Simulation summary

Calculations on the reaction Sn* + 4 F* + 2 HBr(g) → Sn vacancy + SnF2Br2(g) + 2 HF(g) at a top Sn atom (originally bonded to 5 O and 1 F) on fluorinated rutile SnO₂(110) slab with 9.3 surface F per nm² (1.29 nm² cell) with ωB97M-V//r²SCAN+rVV10 (remark: r2SCAN+rVV10 missed its lab check on which materials etch; sensitive to the slab's thickness) yield a total reaction energy per atom removed of 4.78 eV.